Simulation summary

Task: estimate the r2SCAN+rVV10 result for Co5/Pt(111) (lowest-lying isomer found, unreacted with the support) (remark: this method missed its lab check; includes a change of the slab's own moment; the program warned about an electronic state).
Answer: binding energy per atom relative to isolated adatoms (positive = bound) 0.25 eV and reaction energy for cluster(N) → cluster(N−1) + isolated adatom, all adsorbed 0.45 eV

Q: What does r2SCAN+rVV10 give for a gain peak (mostly the O-H stretch of hydrogen-bonded OH bonded to Si) in the infrared difference spectrum (after less before, reacting groups only, field normal to the surface, 20 cm-1 line width) of the step Hf-O-H* + ZrCl4 → Hf-O-ZrCl3* + HCl (earlier: HfCl4 binds at O-H and loses Cl as HCl, then H2O replaces the grafted group's Cl with OH, releasing HCl (three times)) on alpha-cristobalite SiO$_{2}$ (101) surface carrying 4.9 × 10¹⁴ single silanols/cm² (A$_{cell}$ = 1.6 nm²) (remark: such values missed their lab check in r2SCAN+rVV10; the product may have lower forms)?
A: The harmonic vibrational frequency is 3539 cm⁻¹.

Task: estimate the r2SCAN + SOC + Boltzmann transport with a constant mean free path result for TiRhSi (Pnma) (r2SCAN structure, axes b < a < c) (remark: the same calculation in r2SCAN missed its lab check).
Answer: apparent charge-carrier density from the modulus of the mean Hall constant at 295 K 9.02 ×10²² cm⁻³ and Hall mobility at 295 K divided by the mean free path in nm 0.436 cm²/Vs

Q: What does scalar-relativistic r2SCAN give for an isolated Be⁰–Cd⁰ atom pair (lowest unrestricted SCF solution located)?
A: The twice the total spin projection (2S_z) at 1.5 Å is 2, the twice the total spin projection (2S_z) at 1.6 Å is 2, the twice the total spin projection (2S_z) at 1.8 Å is 2, the twice the total spin projection (2S_z) at 2.2 Å is 0.00, the twice the total spin projection (2S_z) at 2.4 Å is 0.00 and the twice the total spin projection (2S_z) at 2.6 Å is 0.00.

Task: estimate the PBEsol result for In-doped wurtzite GaN with In on 16.7% of cation sites (single-domain (0001) epitaxial film, +1% biaxial strain, alloy modeled by one Ga$_{40}$In$_{8}$N$_{48}$ SQS) (remark: not checked against measurements).
Answer: piezoelectric coefficient e$_{33}$ 0.96 C/m², piezoelectric coefficient e$_{31}$ -0.37 C/m², piezoelectric coefficient e$_{15}$ -0.27 C/m² and clamped-film piezoelectric coefficient e$_{31}$,f -0.63 C/m²

Task: estimate the ωB97M-V//PBE0-D3(BJ) result for gaseous PdI2.
Answer: S–T gap (positive when the singlet is lower) 51.6 kJ mol⁻¹

Q: What does DD-PBE0 on HSE06 geometries give for manganese in an interstitial position in diamond cubic silicon (charge +2, spin 5/2, about Td symmetry, nucleus: Si with 4 Si at 2.35 to 2.36 Å, 4.54 Å from the atom with the most spin, mean of 12 alike)?
A: The spin-up minus spin-down electron count in the atom's Voronoi cell is 0.008 electrons.

Q: What does r2SCAN give for wurtzite AlN with Mg on 25% of the cation sites and Sn on 25% of the cation sites (stress-free, one quasi-random Al24Mg12Sn12N48 cell)?
A: The longitudinal acoustic velocity along c (open circuit) is 8.33 km/s.

Q: What does r2SCAN give for interstitial O in amorphous Ga-Zn oxide (Ga:Zn = 5:1) (at a site where it rests at charge 0 as a peroxide ion, with O bonded to Ga at 1.82 Å, and O bonded to Zn at 1.92 Å, Ga at 1.92 Å) (remark: a learned potential made the glass; not checked against measurements, and a related check on crystals missed; one site in one model)?
A: The charge-state transition level (0/2−) referenced to the VBM is 0.71 eV.

Q: What does PBE0-D3(BJ) give for the gas-phase reaction Ge(OEt)4 + NH3 → Ge(NH2)(OEt)3 + EtOH (remark: not checked against measurements; the barrier from the reactants' complex may be much higher)?
A: The H$_{TS}$ − ΣH(separated reactants) at 298 K, one step is 62.9 kJ mol⁻¹ and the activation entropy at 298 K and 1 bar for a single step, relative to separated reactants is -161 J/(mol K).

Q: What does CCSD(T)//ωB97X-D3(BJ) give for the gas-phase dissociative electron attachment e⁻ + Si2H5(NiPr2) → SiH3SiH2NCH(CH3)2⁻ + iPr (parent molecule: (diisopropylamino)disilane) (remark: not checked against measurements)?
A: The thermodynamic threshold (T = 0 K) is 1.36 eV.

Q: What does r2SCAN give for a molecule of O$_{2}$ occupying an interstice in an amorphous oxide of Ga and Zn in the atomic ratio 1:1 (located by a void, where at net charge 0 it sits as triplet molecular O$_{2}$, one O free of metal bonds and the other forming a 2.39 Å Zn–O bond, electron chemical potential at the CBM, gaseous O$_{2}$ as reference state) (remark: a learned potential made the glass; not checked against measurements, and a related check on crystals missed; without dispersion; one site in one model)?
A: The formation energy in charge state 0 is 0.31 eV, the formation energy in charge state -1 is -0.60 eV and the formation energy in charge state -2 is -0.85 eV.

Q: What does RPBE//PBE0-D3(BJ) give for the gas-phase reaction AlH2(hfac) → AlH(hfac) + H (hfac: hexafluoroacetylacetonate) (remark: not checked against measurements)?
A: The enthalpy change for the reaction at 298 K is 261.3 kJ mol⁻¹.

Task: estimate the ωB97M-V//PBE0-D3(BJ) result for the gas-phase reaction InEt3 + H2O → InEt2(OH) + C2H6 (remark: not checked against measurements; the barrier from the reactants' complex may be much higher).
Answer: H$_{TS}$ − ΣH(separated reactants) at 298 K, one step 33.5 kJ mol⁻¹, one-step Gibbs activation energy at 298 K and 1 bar with respect to the free reactants 79 kJ mol⁻¹, one-step Gibbs activation energy at 500 K and 1 bar with respect to the free reactants 110 kJ mol⁻¹ and one-step Gibbs activation energy at 700 K and 1 bar with respect to the free reactants 141 kJ mol⁻¹

Task: estimate the RPBE result for a Ta adatom on Ti(0001) (not reacted with the substrate) (remark: the same calculation in r2SCAN+rVV10 missed its lab check; the slab's magnetism may be an artefact).
Answer: E$_{bind}$ vs. free atom (> 0 if bound) 5.52 eV

Q: What does r2SCAN give for an O atom (bonded to 1 In, 1 Ga and 1 Zn; 2.76 Å from the defect) at interstitial H (charge -1; as H on metal; nearest metals Zn at 1.6 Å, Zn at 1.7 Å, In at 2.3 Å, Ga at 3.3 Å and Zn at 3.5 Å) in amorphous InGaZnO4 of low density (5.53 g/cm³) (remark: such values missed their lab check; a learned potential made the glass; usually not the lowest form at this charge)?
A: The ¹⁷O QCC (C_Q) is 5.79 MHz and the quadrupolar asymmetry is 0.57.

Task: estimate the r2SCAN-D4//PBE0-D3(BJ) result for the gas-phase reaction Ti(NMe2)3(OMe) → Ti(NMe2)3 + OMe (remark: not checked against measurements).
Answer: BDE at 298 K 430.8 kJ mol⁻¹

Q: What does rev-vdW-DF2//r2SCAN+rVV10 give for the removal of one surface atom as SiCl(g) on (0001) surface of 4H-polytype SiC after Cl displaces 6.1 OH per nm² from an adlayer of one OH on each top Si (A = 0.98 nm² per surface cell) (remark: not checked against measurements; an upper bound; on the hexagonally stacked one of this polytype's two terraces; the starting surface has a lower form)?
A: The removal energy at the easiest site found, with any ligands taken from the surface is 8.58 eV.

Q: What does r2SCAN give for the Σ83 (119)[1-10] symmetric tilt grain boundary in fcc Al?
A: The shortest Al–Al interatomic distance is 2.62 angstrom.

Q: What does HSE06 give for wurtzite ZnO with Cd on 4.17% of the cation sites (stress-free, one quasi-random Zn46Cd2O48 cell) (remark: not checked against measurements)?
A: The unit-cell parameter a is 3.264 angstrom and the lattice constant c is 5.241 angstrom.

Task: estimate the harmonic transition-state theory on RPBE//rev-vdW-DF2 result for the reaction cyclo[C(CH2CH3)(SiH)CHCHCHCH]* → (EtCp)* + SiH* on Ni-terminated δ-Ni2Si(100) (axes b < a < c).
Answer: log10 of the rate constant of the forward reaction in s⁻¹ at 200 °C 7.1, log10 of the rate constant of the forward reaction in s⁻¹ at 300 °C 8.3, log10 of the rate constant of the forward reaction in s⁻¹ at 400 °C 9.1 and log10 k$_{b}$ (s⁻¹ per site, unit coverages) at 300 °C 6.0

Task: estimate the HISS result for O-deficient site (V_O) with added F close to the a-HfO$_{2}$/a-InGaZnO$_{4}$ interface (a-HfO$_{2}$ side of interface 1, d = 1.9 Å) (remark: one site in one model; includes a wider rearrangement of the stack; a lower structure may be missing; not checked against measurements).
Answer: binding energy of F relative to a free F atom (positive if bound), Fermi level at the VBM of amorphous InGaZnO$_{4}$ 0.95 eV, E$_{bind}$ of F (isolated-atom reference, positive = stable against loss of the atom), E$_{F}$ at mid-gap of amorphous InGaZnO$_{4}$ 2.73 eV and energy gain on capture of a free F atom (positive if bound), Fermi level at the a-InGaZnO$_{4}$ conduction band minimum 4.51 eV

Task: estimate the r2SCAN+rVV10 result for ZrO$_{2}$:Ca (Pca2₁, 9.38% cation-site substitution, 4.69% of O sites vacant for charge balance) (σ = 0, Zr$_{29}$Ca$_{3}$O$_{61}$ SQS (one configuration), homogeneous P reversal through Pbcm, O anions traversing the metal planes) (remark: not checked against measurements; the polar phase is strongly distorted; includes an atom's hop to another site).
Answer: ferroelectric switching barrier 175.8 meV per formula unit, energy of the polarization-reversed state with respect to the starting state, for a fixed dopant arrangement 10.4 meV per formula unit and spontaneous polarization P$_{s}$ (half the switched charge along c) 72.3 μC cm⁻²

Q: What does r2SCAN on r2SCAN+rVV10 geometries give for a surface O atom (bonded to 2 Ga, and to Ga of the adsorbate; 1.7 Å below the adsorbate-free surface's top heavy atom) beside the adsorbed product of the step O-H* + GaMe3 → O-GaMe2* + CH4 on (010) β-Ga$_{2}$O$_{3}$ hydroxylated to 5.8 bridging and 5.8 terminal OH/nm² (coverage = 0.73/nm2) (remark: the product may have lower forms)?
A: The initial-state Bader charge of O (no core hole) is -1.28 e and the atoms-in-molecules (AIM) charge on O with the core vacancy present and its charge counted is -0.78 e.